Computed values

Calculations on Ca3AlN3 (calcium aluminum nitride) (space group P2_1/c) with r²SCAN yield a density of 3.09 g/cm³, an energy above competing phases of -8 meV/atom and a cohesive energy of 4.67 eV/atom. When it is measured, the density is 2.993 g/cm³ (monoclinic, single crystal, calculated from X-ray cell).
Calculations on KBaAsO4 (space group Pnma) with r²SCAN yield a volume of 16.9 Å³/atom.
With HSE, we obtain for Mg2SiO4 (space group Fd-3m) a complexity factor of the electrons in HSE06 of 1, an electron mass in HSE06, in the lightest direction of 0.41 mₑ, an electron mass in HSE06, in the heaviest direction of 0.41 mₑ, a least vertical distance from the electrons' band to the next, near its edge, in HSE06 of 1.89 eV, an assured complexity factor of the electrons in HSE06 of 1 and an assured density-of-states mass of the electrons in HSE06 of 0.40 mₑ.
Calculations on a (011)-oriented MnP-type PdGe surface with r²SCAN yield an adsorption energy of H by r2SCAN of -0.16 eV, an adsorption energy of CO by r2SCAN of -0.558 eV and an adsorption energy of H less that of CO by r2SCAN of 0.39 eV.
Calculations on the Mn-Zn compound MnZn15 (space group P-6m2) with r²SCAN yield a largest atomic moment of 3.57 μB, a magnetisation of 0.18 T, a size of the spin polarisation at Fermi level of 23 % and a lead of parallel spins over the best other order of 71 meV per magnetic atom.
Calculations on PtSn11O24 (space group Pmmm) with r²SCAN yield an energy of formation of -1.76 eV/atom.
With r²SCAN, we obtain for the (21-30) surface plane of Zr-Ti-Al compound ZrTiAl (space group P6_3/mmc) a surface energy of 1.89 J/m2.
Calculations on ScNb2O6 (scandium niobium oxide) (space group P2_1/c) with r²SCAN yield a computed band gap of 0.00 eV.
With the study of a defect (r²SCAN+rVV10, against HSE06's band edges), we obtain for interstitial Cu in BiInTe3 (space group P21/m) a defect's formation energy in mid-gap, under the growth that favours it of 0.62 eV and an interstitial's formation energy in mid-gap, from its element of 0.36 eV.
With r²SCAN, we obtain for Ba3Er2O5Te (space group P4/mmm) a volume of 20.7 Å³/atom.
With r²SCAN+rVV10, we obtain for 1T-GeTe2 (space group P-3m1) a volume of 28.4 Å³/atom.
With HSE06+D3, we obtain for SrBi2Te4 (strontium bismuth telluride) (space group R-3m) a volume of 33.3 Å³/atom.